First-principles data

According to PBEsol, Ga_Zn (site 2 of 5) in MgZn5Te6 (magnesium zinc telluride) in P3m1, no. 156 (sublattice concentration 1/15) has a substitution energy of 1.0 eV.
At the AM05 level, the (100) surface plane of Na2LiPSe4 in I-4, no. 82 (3.6 Å thick) (remark: doubtful: it includes the strain energy of another functional's geometry) shows a surface energy of 0.3 J/m².
At the HSE06 level, Cd_Au in Pd-Au-In compound Pd2AuIn in P4/mmm, no. 123 (sublattice concentration 1/8) shows a density of states within about 0.4 eV of the Fermi level of 0.193 states/eV per atom.
According to LDA, the (101) surface plane of Ca-Sc-Zn compound CaSc4Zn5 in P4/mmm, no. 123 (6.6 Å thick) has a density of states within about 0.2 eV of the Fermi level of 1.176 states/eV per atom.
According to GW (G0W0 from HSE06), Sn8GeSi7 in P-4, no. 81 has a calculated widest gap near the Fermi level of 0.548 eV and a calculated gap between filled and empty levels of 0.548 eV.
At the PBEsol level, the (10-10) surface plane of BaMnP2Se8 in P-3, no. 147 (10.5 Å thick) shows an ionization potential of 5.5 eV.
According to HSE06, Cl_N in zinc-blende gallium nitride in F-43m, no. 216 (sublattice concentration 1/16) (remark: doubtful: the moment doesn't fit the electron count, so bands are partly filled on this k-mesh) has a calculated widest gap near the Fermi level of 1.709 eV, a calculated gap between filled and empty levels of 0.000 eV, a net spin moment of the cell of 1.5 μB and a largest spin moment on one atom of 0.059 μB. When undoped GaN (zincblende, F-43m) is measured, the band gap is 3.27 eV (direct).
At the HSE06 level, K2PtSb2 (potassium platinum antimonide) in Cmcm, no. 63 shows a lattice constant a of 7.130 Å, a lattice constant b of 14.31 Å, a lattice constant c of 6.596 Å, a density of 5.101 g/cm³, a mean distance to the nearest neighbour of 2.974 Å and a shortest distance between two atoms of 2.661 Å.
At the PBEsol level, the (11-20) surface plane of YTlGeBr6 in P312, no. 149 (14.4 Å thick) shows a surface energy of 0.2 J/m².
At the HSE06 level, the (100) surface plane of chromium diphosphide (CrP2) in C2/m, no. 12 (10.6 Å thick) (remark: doubtful: it includes the strain energy of another functional's geometry) shows a surface energy of 1.7 J/m².
According to r2SCAN, the (100) surface plane of RhPt2B (rhodium platinum boride) in Pmmn, no. 59 (4.2 Å thick) has a density of states within about 0.2 eV of the Fermi level of 1.137 states/eV per atom.
At the r2SCAN level, the (110) surface plane of Fe-Pt-Zn compound FePt2Zn in P4/mmm, no. 123 (3.9 Å thick) shows a net moment of 0.9 μB per atom.